We ran GGA-PBEsol on sulfur diffusion along the CSL heterointerface of Ru(0001) and N-terminated TiN(111) (16:13 heterointerface supercell, azimuthal angle 13.9°, misfit strain of 0.3% and 0.3% accommodated in TiN) (remark: the same calculation in r2SCAN missed its lab check; an idealized interface) and found that its segregation energy from its most stable site in bulk Ru (negative if bound) is -1.71 eV.